Calculated properties

hybrid DFT (HSE06) run on BaSr3Pd [Pm-3m], neutral Pd vacancy, 35-atom cell finished: electronic density of states near the Fermi level (within about 0.4 eV) = 0.726 states/eV per atom
DFT (PBEsol) run on ScHfZn2, (110) film, about 9 Å thick finished: electronic density of states near the Fermi level (within about 0.2 eV) = 0.983 states/eV per atom
PET-OMat-S (machine-learned potential) run on IrRhNi2Al4 [P4/mmm], Cu at the Ni position, 1 in 8 finished: energy of substitution = 0.86 eV
hybrid DFT (HSE06) run on Hf4Zr3N7 [C2/m] finished: electronic density of states near the Fermi level (within about 0.4 eV) = 0.278 states/eV per atom
DFT-LDA run on Sn3Ge4 [R-3m], Ga substituting for Ge (site 2 of 4), 1 in 24 finished: electronic density of states near the Fermi level (within about 0.4 eV) = 0.119 states/eV per atom
hybrid DFT (HSE06) run on Nb6Ni7 [R-3m], (10-11) surface, 8.2 Å film finished: electronic density of states near the Fermi level (within about 0.2 eV) = 0.767 states/eV per atom
MS-PBEl run on VFe4AlSi2 [R-3m], Mo at the vanadium position, 1 in 4 (remark: doubtful: the moment doesn't fit the electron count, so bands are partly filled on this k-mesh) finished: total magnetic moment per cell = 0.852 Bohr magnetons, maximum site-projected spin moment = 0.238 Bohr magnetons
TASK run on RuAl2(010) surface [Fddd], 8.0 Å film (remark: doubtful) finished: work function = 4.68 eV
DFT (PBEsol) run on TaFePt2 [P4/mmm], Ni at the Fe position, 1 in 8 finished: energy of substitution = -0.21 eV
PET-OMat-S (machine-learned potential) run on Cu8In [I4/mmm] finished: heat of formation = 0.02 eV per atom
DFT (r2SCAN) run on Sr2Rh3CuGa4 [P-4m2], neutral interstitial H atom, 30-atom cell finished: electronic density of states near the Fermi level (within about 0.4 eV) = 0.479 states/eV per atom
hybrid DFT (HSE06) run on PdNiIn3(10-10) surface [P-3m1], 11.5 Å film finished: electronic density of states near the Fermi level (within about 0.2 eV) = 0.357 states/eV per atom
GFN1-xTB (tight binding) run on Al2B5N7 [C2] finished: B0 = 263 GPa
PET-OMat-S (machine-learned potential) run on ZrGe2N4 [R3m], In at the Ge position (3-fold site), 1 in 8 finished: energy of substitution = 1.07 eV
DFT (r2SCAN) run on MnNi5Zn6 [Immm] finished: heat of formation = -0.22 eV per atom
PBEsol+DMFT run on Fe4Pt5Ni [P4/mmm], Mn at the Pt position (site 3 of 3), 20% Mn finished: largest paramagnetic-state d-shell local moment at long times = 3.502 Bohr magnetons, largest instantaneous d-shell moment m_inst = 3.686 Bohr magnetons
DFT (PBEsol) run on Y4AlSe2 [Cmcm] finished: average volume per atom = 25.5 Å³ per atom
DFT (PBEsol) run on Y2TaPt9 [P4/mmm], Zr at the Y position, 1 in 4 finished: length of lattice vector a = 4.014 Å, c-axis length = 12.05 Å, average bond length at the dopant site (12 nearest neighbors) = 2.845 Å, relative change in mean atomic volume = -0.784 %
hybrid DFT (HSE06) run on Ba2Zn3In4Sn [P-4m2], neutral Zn-on-In antisite (site 2 of 3), 30-atom cell, from the pure elements (remark: doubtful: it includes the strain energy of another functional's geometry) finished: formation energy = 0.49 eV
LAK run on L12 Ni3Sn [Pm-3m], Al at the Sn position, 1 in 8 finished: electronic density of states near the Fermi level (within about 0.4 eV) = 0.794 states/eV per atom
DFT (PBEsol) run on Mg3HfZr12 [P4/mmm], neutral Zr monovacancy (site 4 of 5), 32-atom cell finished: electronic density of states near the Fermi level (within about 0.4 eV) = 1.170 states/eV per atom
DFT (r2SCAN) run on Zr2VFe3 [P63/mmc], (10-10) surface, 13.0 Å film (remark: doubtful) finished: work function = 3.61 eV
BLYP run on Zr6O3N [R3] finished: electronic density of states near the Fermi level (within about 0.4 eV) = 0.422 states/eV per atom
DFT (r2SCAN) run on LiYbCu2P2 [P-3m1], (10-10) surface, 6.8 Å film (remark: doubtful) finished: electronic density of states near the Fermi level (within about 0.2 eV) = 0.913 states/eV per atom